Calculated properties

formula & space group & system & method & remark & result & lab value \\
\hline
MgLi2SiSe4 & I-42m & - & DFT-PBEsol & - & θ$_{D}$ from elastic constants 240.7 K & - \\
Mg2Co3Ga & R-3m & +2% biaxial strain in the (0001) plane & DFT-HSE06 & - & computed energy gap 0.00 eV & - \\
rock salt ScN & Fm$\bar{3}$m, cubic & [111] axis strained uniaxially by +4.5% & DFT (LDA) & - & min. optical phonon freq. at Γ (imag. as negative) 279.2 cm^-1 & - \\
ZnAlAsS & R3m & +3% biaxial strain in the (10-10) plane & DFT-HSE06 & - & computed energy gap 1.85 eV & - \\
FeCu$_{4}$S$_{4}$ & I$\bar{4}$2m, tetragonal & 1.5 GPa & DFT-PBEsol & - & net spin moment 0.44 Bohr magnetons per atom & - \\
Cd3N2 & R-3c & - & DFT-HSE06 & - & N(E) within ~0.2 eV of E$_{F}$ 0.084 states/eV per atom & - \\
Mg$_{5}$Sc$_{3}$ & I4/mmm, tetragonal & - & PET-OMAD-S (machine-learned potential) & - & bulk modulus B$_{0}$ 44 GPa & - \\
Ta$_{3}$ZrW$_{2}$ & P4/mmm, tetragonal & - & vdW-DF3-opt1 & without LO-TO splitting & top zone-centre optical mode 183 cm^-1 & - \\
In$_{5}$AlAs$_{2}$Sb$_{4}$ & P3m1, trigonal & -1% (0001) biaxial strain & MACE-MPA-0 (machine-learned potential) & - & min. optical phonon freq. at Γ (imag. as negative) 22.13 cm^-1 & - \\
MgZn$_{6}$In & P$\bar{6}$m2, hexagonal & - & DFT-r2SCAN & - & volume per atom 16.5 A^3/atom & - \\
Tl6Si5 & R-3c & - & DFT-r2SCAN & - & min. optical phonon freq. at Γ (imag. as negative) 22.90 cm^-1 & - \\
Ni$_{2}$AlSi & Fm$\bar{3}$m, cubic & - & r²SCAN+rVV10 & - & N(E) within ~0.2 eV of E$_{F}$ 0.275 states/eV per atom; Fermi-surface average of v$_{F}$ 8.429 10⁵ m/s & - \\
Mg$_{2}$InN & P6$_{3}$/mmc, hexagonal & - & DFT (LDA) & - & N(E) within ~0.2 eV of E$_{F}$ 0.274 states/eV per atom & - \\
CaScAu$_{2}$Ga$_{2}$ & P$\bar{3}$m1, trigonal & 2 GPa & DFT-r2SCAN & - & N(E) within ~0.2 eV of E$_{F}$ 0.364 states/eV per atom & - \\
Ti$_{6}$Nb$_{2}$VZn$_{3}$ & Cmmm, orthorhombic & - & DFT-PBEsol & - & min. optical phonon freq. at Γ (imag. as negative) 51.61 cm^-1 & - \\
MgGa$_{2}$Se$_{3}$Te & P1, triclinic & - & DFT-PBEsol & - & conduction-band effective mass 0.16 m₀ & - \\
BaPtO3 & Cmcm & - & DFT (LDA) & doubtful: it includes the strain energy of another functional's geometry & ΔE$_{f}$ -1.76 eV/atom & - \\
YPdRhGe$_{2}$ & I$\bar{4}$m2, tetragonal & - & DFT (LDA) & - & volume per atom 16.9 A^3/atom & - \\
HfZrCu & I4mm & - & DFT-PBEsol & - & direction-averaged ρλ 15.87 10⁻¹⁶ Ω m²; resistivity–mean free path product in the basal plane 14.16 10⁻¹⁶ Ω m²; out-of-plane (c-axis) ρλ product 20.92 10⁻¹⁶ Ω m²; polycrystalline Poisson's ratio ν (Hill average) 0.307; longitudinal acoustic velocity (polycrystalline average) 4.448 km s⁻¹; shear sound speed (polycrystalline) 2.348 km s⁻¹ & - \\
HfCo$_{2}$Ag & P4/mmm, tetragonal & - & DFT-PBEsol & - & net spin moment 0.20 Bohr magnetons per atom & - \\
LiLuPtSn & F$\bar{4}$3m, cubic & - & DFT-PBEsol & without LO-TO splitting & top zone-centre optical mode 346 cm^-1 & - \\
ordered Mg$_{0.75}$Zn$_{0.25}$O & Pmmm, orthorhombic & - & rigid-ion Morse (force field) & - & volume per atom 9.4 A^3/atom & - \\
ordered Hf$_{0.5}$Zr$_{0.5}$NbV$_{2}$Ge$_{2}$ & I4mm, tetragonal & - & PET-OMat-S (machine-learned potential) & - & polycrystalline shear modulus in the Voigt-Reuss-Hill approximation 57.77 GPa; polycrystalline Young's modulus (Hill) 154.9 GPa; elastic tensor component C$_{11}$ 340.3 GPa; elastic tensor component C$_{12}$ 41.03 GPa; elastic tensor component C$_{13}$ 96.28 GPa; elastic tensor component C$_{33}$ 311.3 GPa & - \\
AgHg$_{2}$GaSe$_{4}$ & I$\bar{4}$2m, tetragonal & - & PET-OMat-S (machine-learned potential) & - & ΔE$_{f}$ -0.32 eV/atom & - \\
MnFe$_{2}$In & Fm$\bar{3}$m, cubic & - & DFT (LDA) & - & ΔE$_{f}$ 0.26 eV/atom & - \\
NaInSeTe & R3m, rhombohedral & - & r²SCAN+D3(BJ) & doubtful: it includes the strain energy of another functional's geometry & ΔE$_{f}$ -0.78 eV/atom & - \\
ordered Ge$_{0.25}$Si$_{0.75}$ & R$\bar{3}$, rhombohedral & [0001] axis strained uniaxially by -0.5% & DFT-HSE06 & doubtful & computed minimum vertical band gap 0.391 eV & - \\
HfMnCoRh & F$\bar{4}$3m, cubic & - & DFT-PBEsol & - & computed energy gap 0.00 eV & - \\
TlInS & Cmcm, orthorhombic & - & HISS & - & N(E) within ~0.2 eV of E$_{F}$ 0.113 states/eV per atom & - \\
ordered In$_{0.5}$Ga$_{0.5}$BN$_{2}$ & Amm2, orthorhombic & [010] axis strained uniaxially by +2.4% & DFT-PBEsol & without LO-TO splitting & top zone-centre optical mode 916 cm^-1 & - \\
AlB2-type VB2 & P6/mmm & +4.5% shear strain between [0001] and [1-100] & LDA (VWN) & - & computed energy gap 0.00 eV & unstrained VB2 (P6/mmm): band gap 0 eV (a metal, no gap) \\
La$_{2}$CN$_{2}$O$_{2}$ & P$\bar{3}$m1, trigonal & - & DFT-r2SCAN & - & computed energy gap 4.07 eV & - \\